Simulation summary

| formula | symmetry | case | functional | remark | result |
|---|---|---|---|---|---|
| IrRh2 | P-3m1 | - | DFT (PBEsol) | - | resistivity from phonons at 300 K (in the basal plane) 4.614 μΩ cm; resistivity from phonons at 300 K (along c) 5.186 μΩ cm; electron-phonon coupling constant λ 0.365; electrons' mean free path at 300 K 8.548 nm |
| RuCuTi2 | Fm-3m | - | DFT-LDA | - | elastic constant C44 81.45 GPa; Poisson's ratio (Hill average) 0.404; longitudinal speed of sound in a polycrystal 5.696 km/s; transverse speed of sound in a polycrystal 2.281 km/s; elastic Debye temperature 321.4 K |
| Cu3Mo | Pmmm | - | DFT (PBEsol) | doubtful | density of states within about 0.2 eV of the Fermi level 0.630 states/eV per atom |
| As4S8Si | F-43m | at 0.5 GPa | r2SCAN meta-GGA | - | lattice constant a 10.46 Å; density 3.394 g/cm³; mean distance to the nearest neighbour 2.308 Å; shortest distance from S to its first shell of neighbours 2.132 Å; longest distance from S to its first shell of neighbours 2.418 Å; change in volume -1.072 % |